Formula & Symmetry & Case & lab value & Functional & Remark & Result \\
\hline
tetragonal FeCoAl$_2$ & #123 & - & - & PBEsol & - & incompressibility 192 GPa \\
hexagonal Hf$_2$TlC & #194 & - & - & r²SCAN, intrinsic part, bands filled at 300 K & - & unconventional spin Hall conductivity (r²SCAN, spin polarisation along the spin flow) 232 ħ/e S/cm; r2SCAN SHC -465 ħ/e S/cm \\
rhombohedral Hf$_3$Fe$_8$Ga & #160 & - & - & r²SCAN & - & shear modulus μ 81 GPa; tensile modulus 206 GPa \\
monoclinic Ca$_2$(O$_2$)$_3$ & #12 & - & - & r²SCAN+U+rVV10 & - & maximum local magnetic moment 0.43 μ_B; magnetization 0.00 T; min(E$_{non}$-FM) − E$_{FM}$ -7 meV per magnetic atom \\
tetragonal AuPb$_2$Sn & #121 & - & - & r²SCAN+rVV10 & - & magnetic moment 0.00 μB per atom \\
trigonal ScHf$_2$N$_3$ & #164 & - & - & anisotropic Eliashberg theory in r²SCAN & - & T$_c$ (anisotropic Eliashberg, r2SCAN) 4.7 K \\
Ba3Au4Sn4 & Immm & (019) surface & - & PBEsol & perhaps lowered by a distortion & surface formation energy 0.64 J/m2 \\
Cr2TeO6 & P42/mnm & - & - & harmonic phonons in HSE06 (as a correction to r²SCAN's, with PBEsol+U's Born charges) & - & HSE06 rms displacement of O along one axis at 298 K 0.066 Å; O-projected mean phonon frequency ⟨ω⟩ from HSE06 511 cm⁻¹ \\
monoclinic Na$_2$(O$_2$)Br & #15 & - & - & HSE06 & - & theoretical min. direct gap 2.65 eV \\
rhombohedral CdSn$_2$As$_2$ & #166 & - & - & r²SCAN+rVV10 & - & redness minus yellowness (a* − b*) 6.8 \\
tetragonal BaCuO$_2$ & #123 & - & - & r²SCAN & - & enthalpy of formation -1.80 eV/atom \\
PON & I212121 & - & - & HSE06 & - & theoretical band gap 6.68 eV \\
Tl2TcCl6 & Fm-3m & - & - & r²SCAN & - & density ρ 4.96 g cm⁻³; formation energy with respect to competing phases -118 meV atom⁻¹; E$_{coh}$ per atom 3.21 eV/atom \\
trigonal ZrTeSe & #156 & - & - & HSE06+D3 & - & magnetic moment 0.00 μB per atom \\
AgIn2AsS2 & I-4m2 & - & - & r²SCAN+rVV10 & - & r2SCAN phonon thermal conductivity in the a direction at 300 K from Boltzmann transport theory 1.80 W/(m·K); lattice contribution to the thermal conductivity along b at 300 K (Boltzmann transport, r2SCAN meta-GGA) 1.80 W/(m·K); phonon thermal conductivity along the c axis at 300 K from r2SCAN Boltzmann transport calculations 0.67 W/(m·K); mean free path above which phonons carry half of the heat at 300 K (Boltzmann transport, r²SCAN) 8.9 nm; Tr(κ$_L$)/3 of the isotopically pure material at 300 K (BTE, r2SCAN functional) 1.43 W/(m·K); proportion of heat-carrying phonon scattering due to four-phonon interactions in an r2SCAN BTE calculation at 300 K 36.6 % \\
Cu2ZnSnS4 & I-42m & (112) surface & - & r²SCAN & may be polar & surface formation energy 0.52 J/m2 \\
GdZnSn & P63/mmc & - & - & r²SCAN & - & cell volume per atom 23.6 Å³/atom \\
rhombohedral TlHoTe$_2$ & #166 & - & density 7.48 g/cm³ (α-NaFeO2 type, X-ray density) & r²SCAN & - & density ρ 7.51 g cm⁻³; formation energy with respect to competing phases -56 meV atom⁻¹ \\
tetragonal MgSb$_2$ & #98 & - & - & r²SCAN & - & density ρ 4.74 g cm⁻³; formation energy with respect to competing phases 28 meV atom⁻¹; E$_{coh}$ per atom 2.53 eV/atom \\
monoclinic Cu$_2$HgGeTe$_3$S & #8 & (221)-oriented surface & - & r²SCAN+rVV10 & - & surface formation energy 0.47 J/m2 \\
orthorhombic Y$_3$AlO$_6$ & #58 & (100)-oriented surface & - & r²SCAN & - & surface formation energy 1.63 J/m2 \\
K3Al2(PO4)3 & Pna21 & - & - & r²SCAN+rVV10 & - & cell volume per atom 15.1 Å³/atom \\
Cu2Al2Se3S & C2 & - & - & r²SCAN & - & optical dielectric constant calculated with r2SCAN 6.71 \\
CuBC4N4 & P-43m & - & - & r²SCAN, of the electrons alone, at long wavelengths & - & birefringence 0.000; refraction index 1.767 \\
Fe5Pt & Cmmm & - & - & r²SCAN & - & density ρ 10.49 g cm⁻³; formation energy with respect to competing phases -5 meV atom⁻¹; E$_{coh}$ per atom 4.99 eV/atom; total DOS at the Fermi energy 0.38 per eV per atom \\
Ti2ON & P4/mmm & - & - & r²SCAN & - & density ρ 5.46 g cm⁻³; formation energy with respect to competing phases 130 meV atom⁻¹; E$_{coh}$ per atom 6.49 eV/atom; total DOS at the Fermi energy 0.52 per eV per atom \\
monoclinic K$_4$LiNb$_5$O$_{15}$ & #6 & (10-3)-oriented surface & - & r²SCAN & may be polar & surface formation energy 0.89 J/m2 \\
tetragonal Li$_4$WO$_5$ & #79 & - & - & r²SCAN & - & density ρ 5.48 g cm⁻³; formation energy with respect to competing phases 30 meV atom⁻¹; E$_{coh}$ per atom 5.21 eV/atom \\
tetragonal ordered GaSb$_{0.5}$P$_{0.5}$ & #122 & - & - & r²SCAN & - & incompressibility 68 GPa \\
orthorhombic Ba2SiO4 & Pnma & - & formation enthalpy -2284.9 kJ/mol (298 K) & r²SCAN0 & - & enthalpy of formation -3.31 eV/atom \\
tetragonal Ca$_4$OF$_6$ & #137 & - & - & r²SCAN & - & optical dielectric constant calculated with r2SCAN 2.33 \\
orthorhombic MgGaON & #29 & - & - & r²SCAN & - & shear modulus μ 74 GPa; tensile modulus 191 GPa \\